According to r2SCAN+rVV10, the reaction O-H* + Hf(MeCp)2Me(OMe) → O-Hf(MeCp)2Me* + MeOH (Hf(MeCp)2Me(OMe) = methoxo(methyl)bis(methylcyclopentadienyl)hafnium) at a full inhibitor layer of bis(dimethylamino)dimethylsilane (bound by SiMe2(NMe2)2 + H* → SiC4H12N* + C2H7N; 2.1 per nm²) on amorphous SiO2 with 4.1 OH per nm² (1.45 nm² cell) (remark: one patch of a glass that a learned potential made; the slab has a lower form) has a net Bader charge of the reacting H atom at the TS of 0.66 e and a net Bader charge of the reacting Hf atom at the TS of 2.27 e.

At the r2SCAN+rVV10 level, the reaction N-H* + HfCl4 → N-HfCl3* + HCl at a full inhibitor layer of acetylacetone (enol) (bound by Hacac + NH2* → C5H7O2* + NH3; 3.4 per nm²) on amorphous Si3N4 with 4.3 NH2 and 4.3 NH per 100 Å² of surface (lateral cell area: 1.16 nm²) (remark: an unconfirmed saddle; one patch of a glass that a learned potential made; the slab has a lower form) shows a net Bader charge of the reacting H atom at the TS of 0.34 e, a net Bader charge of the reacting Hf atom at the TS of 2.55 e and a net Bader charge of the reacting Cl atom at the TS of -0.34 e.

At the r2SCAN+rVV10 level, the reaction OH* + PhPO3H2 → C6H6O3P* + H2O (with further changes of bonds; PhPO3H2 = phenylphosphonic acid) on amorphous HfO2 surface bearing 6.7 OH groups per nm² (lateral cell area: 1.19 nm²) (remark: one patch of a glass that a learned potential made) shows a net Bader charge of the reacting H atom at the TS of 0.65 e.